Calculated properties

Formula, Functional, Remark, Static dielectric constant
Al0.67La0.22Hf0.11Ox glass, r²SCAN, a learned potential made the glass, 13.594
Sn0.63Al0.37Ox glass, r²SCAN, a learned potential made the glass, 12.466